Simulation summary

compound, case, functional, minimum O-Cu distance from the solute [Å], Bader partial charge of the O impurity atom [e], Voronoi volume VV of solute O [Å³]
oxygen at the Σ9 (221)[1-10] symmetric tilt grain boundary in fcc copper, "most energetically favourable site, 1 impurity atom per 0.77 nm²", r2SCAN meta-GGA, 2.01, -1.11, 9.0